Calculated properties

1. RbSrPd₄Tl₂ [C2/c]: DFT (r2SCAN) magnetic moment per atom 0.0 μ_B/atom
2. AgWF₇ [R3]: r²SCAN+rVV10 modulus of elasticity in shear 9 GPa, elastic modulus (E) 25 GPa